Calculated properties

Ag4Cu, slab model of the (001) surface, about 11 Å thick ({103} on the underlying tetragonal axes), with Zn for the outermost Ag by GGA-PBEsol -> mean distance to the nearest neighbour 2.603 Å, height between the outermost atoms 9.483 Å, distance from a replaced site to the nearest atom of the rest of the film 2.643 Å
tetragonal Ti5Sb3 (space group I4/mcm) by DFT-LDA (remark: doubtful: it includes the strain energy of another functional's geometry) -> energy of formation -0.5 eV/atom
orthorhombic TcBr3 (space group Pmmn), neutral Br vacancy (V(Br)) (site 3 of 4), 32-atom cell, Br-rich by rVV10 -> defect formation energy 2.5 eV
monoclinic HfGe2Si3N8 (space group C2/m), neutral N vacancy (V(N)) (next to 2 Ge and 2 Si), 56-atom cell by r2SCAN meta-GGA -> mean outward shift of the defect site's first shell of neighbours 0.296 Å, largest shift of a host atom 1.141 Å
Mg3CdS4 (space group P-43m), Te substituting for S, 1 in 16 by GGA-PBEsol -> substitution energy 1.3 eV
In6TeS3Se2 (space group Cm), sheet, 1 layer by PBE0@PBE (remark: doubtful) -> electron affinity 3.9 eV
tetragonal CdSnAs2 (space group P-4m2), neutral Sn vacancy (V(Sn)), 32-atom cell, from the pure elements by r2SCAN meta-GGA (remark: doubtful) -> defect formation energy 3.3 eV
FeB (space group P-6m2) by HSE06 hybrid DFT -> calculated band gap 0.0 eV; vs lab value: FeB (Pnma): band gap = 0 eV (a metal, no gap)
tetragonal KNa2NiO2 (space group I4/mmm), neutral Na vacancy (V(Na)), 30-atom cell, from the pure elements by GGA-PBEsol -> defect formation energy 1.1 eV
triclinic Y6BiAs2S3 (space group P-1) by HISS -> density of states within about 0.4 eV of the Fermi level 0.281 states/eV per atom
wurtzite-derived ZnSiN2, Fe atom occupying a Si lattice site (Fe(Si)), 1 in 8 by r²SCAN+rVV10 -> net spin moment of the cell 4 μB, largest spin moment on one atom 3.120 μB
rhombohedral Mg3Zn5O8 (space group R3m), neutral Zn vacancy (V(Zn)) (site 4 of 5), 48-atom cell by r2SCAN meta-GGA -> net spin moment of the cell 1.958 μB, largest spin moment on one atom 0.375 μB
trigonal Cu4Zn3Al2 (space group P-3m1) by HSE06 hybrid DFT -> calculated band gap 0.0 eV
TiCu3Zn4 (space group P4/mmm), Ag substituting for Cu (site 2 of 3), 1 in 12 by GGA-PBEsol -> density of states within about 0.4 eV of the Fermi level 0.493 states/eV per atom
orthorhombic BeCd3O4 (space group Pmn21) by r2SCAN meta-GGA -> lattice constant a 6.667 Å, lattice constant b 5.839 Å, lattice constant c 5.415 Å
infinite-layer SrCuO2, Ga atom occupying a Cu lattice site (Ga(Cu)), 1 in 8 by r²SCAN-L -> density of states within about 0.4 eV of the Fermi level 0.159 states/eV per atom
monoclinic WMoP2Sb2 (space group Cm), Te atom occupying a Sb lattice site (Te(Sb)) (next to 1 Mo, 1 P and 2 W), 12.5% Te by rev-vdW-DF2 -> density of states within about 0.4 eV of the Fermi level 0.316 states/eV per atom
orthorhombic Cs2As3 (space group Fmmm), Pb atom occupying an As lattice site (Pb(As)) (site 2 of 2), 1 in 18 by mTASK -> net spin moment of the cell 1.002 μB, largest spin moment on one atom 0.204 μB
orthorhombic Sr2Ni4Mg5Zn (space group Cmmm) by PET-OMat-S (machine-learned potential) -> elastic Debye temperature 319.1 K
tetragonal MgZn3Se4 (space group I-42m), Ag atom occupying a Zn lattice site (Ag(Zn)) (site 1 of 2), 1 in 12 by r²SCAN+D3(BJ) (remark: doubtful: the k-mesh, or the interpolation on it, may be too coarse) -> net spin moment of the cell 0.333 μB, largest spin moment on one atom 0.056 μB
orthorhombic In5GaP5Sb (space group Pmm2), neutral In vacancy (V(In)) (site 5 of 5), 24-atom cell by r2SCAN meta-GGA -> mean outward shift of the defect site's first shell of neighbours -0.097 Å, largest shift of a host atom 0.171 Å
SrSc2O4 (space group Cmcm), neutral Sc vacancy, 42-atom cell by DFT-LDA -> net spin moment of the cell 3 μB, largest spin moment on one atom 0.700 μB
monoclinic At2Br (space group C2), atomically thin sheet, 4 layers by rVV10 -> electron affinity 5.3 eV
monoclinic In3Ga3As4Sb2 (space group Pm) by HSEsol -> calculated gap between filled and empty levels 0.025 eV